Calculated properties

| compound | system | method | remark | result |
|---|---|---|---|---|
| amorphous multicomponent oxide with In, Ga and Zn cations in a mole ratio of 3:2:1 | In atom (bonded to 6 O; 2.57 Å from the defect) at interstitial H (charge +1; as a hydroxyl; nearest metals Zn at 2.4 Å, In at 2.6 Å, Zn at 2.8 Å, Ga at 3.2 Å and Ga at 3.4 Å) | r2SCAN | such values missed their lab check, which had only other elements; a learned potential made the glass | ¹¹⁵In NMR quadrupolar coupling parameter C_Q 120 MHz; η (EFG) 0.39 |
| a-In-Zn-O (cation ratio In:Zn = 5:1) | In atom (bonded to 5 O at 2.11 to 2.22 Å), quenched sample no. 7, free of defects | HSE06 on r2SCAN geometries | such values missed their lab check, which had only other elements; a learned potential made the glass | ¹¹⁵In NMR quadrupolar coupling parameter C_Q 120 MHz |
| a-In-Zn-O (cation ratio In:Zn = 2:1) | In atom (bonded to 5 O; 3.99 Å from the defect) at an O vacancy (charge +2; the missing O was bonded to 3 In and 1 Zn; nearest metals In at 2.3 Å, In at 2.5 Å, In at 2.6 Å, In at 2.8 Å and Zn at 2.9 Å) | r2SCAN | such values missed their lab check, which had only other elements; a learned potential made the glass; includes a lasting rearrangement of the glass | ¹¹⁵In NMR quadrupolar coupling parameter C_Q 220 MHz; η (EFG) 0.54 |
| amorphous multicomponent oxide with In, Ga and Zn cations in a mole ratio of 1:2:1 | In atom (bonded to 6 O at 2.11 to 2.22 Å), quenched sample no. 8, free of defects | r2SCAN | such values missed their lab check, which had only other elements; a learned potential made the glass | ¹¹⁵In NMR quadrupolar coupling parameter C_Q -88 MHz; η (EFG) 0.15 |
| amorphous In-Ga-Zn oxide (In:Ga:Zn = 10:1:1) | In atom (bonded to 6 O; 2.60 Å from the defect) at interstitial H (charge +1; as a hydroxyl; nearest metals In at 2.5 Å, In at 2.6 Å, In at 2.6 Å, In at 2.7 Å and In at 3.2 Å) | r2SCAN | such values missed their lab check, which had only other elements; a learned potential made the glass; the sign means little, as η is near 1 | ¹¹⁵In NMR quadrupolar coupling parameter C_Q 68 MHz; η (EFG) 0.95 |
| amorphous In2O3 | In atom (bonded to 6 O; to 5 O without the defect; 2.93 Å from the defect) at interstitial H (charge -1; as a hydroxyl; nearest metals In at 2.4 Å, In at 2.5 Å, In at 2.7 Å, In at 2.9 Å and In at 2.9 Å) | LAK on r2SCAN geometries | such values missed their lab check, which had only other elements; a learned potential made the glass; it may ionize in a larger cell; metals trap two of the electrons, and in HSE06 such forms are almost never as stable as charge +1; includes a lasting rearrangement of the glass | ¹¹⁵In NMR quadrupolar coupling parameter C_Q 155 MHz |
| a-In-Ga-O (cation ratio In:Ga = 2:1) | In atom (bonded to 5 O at 2.06 to 2.24 Å), quenched sample no. 7, free of defects | HSE06 on r2SCAN geometries | such values missed their lab check, which had only other elements; a learned potential made the glass | ¹¹⁵In NMR quadrupolar coupling parameter C_Q 240 MHz |
| a-In-Ga-O (cation ratio In:Ga = 3:1) | In atom (neighbours O at 2.16, 2.18, 2.21, 2.29, 2.39 and 2.60 Å; H at 1.84 Å; nearest metal In at 3.28 Å; 1.84 Å from the defect) at interstitial H (charge -1; as H on metal; nearest metals In at 1.8 Å, In at 2.1 Å, In at 2.3 Å, In at 2.8 Å and In at 3.5 Å) | LAK on r2SCAN geometries | such values missed their lab check, which had only other elements; a learned potential made the glass; usually not the lowest form at this charge; the sign means little, as η is near 1 | ¹¹⁵In NMR quadrupolar coupling parameter C_Q 227 MHz; η (EFG) 0.91 |
| amorphous In-Ga-Zn oxide (In:Ga:Zn = 2:3:1) | In atom (bonded to 5 O; 3.64 Å from the defect) at an O vacancy (charge 0; the missing O was bonded to 2 In, 1 Ga and 1 Zn; nearest metals Zn at 1.6 Å, Ga at 1.7 Å, In at 2.4 Å, In at 2.6 Å and In at 3.5 Å) | HSE06 on r2SCAN geometries | such values missed their lab check, which had only other elements; a learned potential made the glass | ¹¹⁵In NMR quadrupolar coupling parameter C_Q -112 MHz |
| amorphous In-Ga-Zn oxide (In:Ga:Zn = 2:1:1) | In atom (bonded to 6 O at 2.08 to 2.28 Å), defect-free, quenched sample 8 | r2SCAN | such values missed their lab check, which had only other elements; a learned potential made the glass | ¹¹⁵In NMR quadrupolar coupling parameter C_Q 106 MHz; η (EFG) 0.62 |
| amorphous In-Ga-Zn oxide (In:Ga:Zn = 2:2:1) | In atom (bonded to 6 O; to 5 O without the defect; 3.56 Å from the defect) at interstitial H (charge -1; as a hydroxyl; nearest metals In at 2.6 Å, Ga at 2.7 Å, In at 2.8 Å, Ga at 2.8 Å and In at 2.8 Å) | LAK on r2SCAN geometries | such values missed their lab check, which had only other elements; a learned potential made the glass; metals trap two of the electrons, and in HSE06 such forms are almost never as stable as charge +1; includes a lasting rearrangement of the glass; the sign means little, as η is near 1 | ¹¹⁵In NMR quadrupolar coupling parameter C_Q -155 MHz |
| amorphous multicomponent oxide with In, Ga and Zn cations in a mole ratio of 1:4:1 | In atom (bonded to 6 O; 3.57 Å from the defect) at an O vacancy holding one H (charge -1; as H on metal; the missing O was bonded to 2 Ga; nearest metals Ga at 1.9 Å, Ga at 2.3 Å, Zn at 2.6 Å, Ga at 2.9 Å and Zn at 3.0 Å) | LAK on r2SCAN geometries | such values missed their lab check, which had only other elements; a learned potential made the glass; metals trap two of the electrons, and in HSE06 such forms are almost never as stable as charge +1; the sign means little, as η is near 1 | ¹¹⁵In NMR quadrupolar coupling parameter C_Q 103 MHz |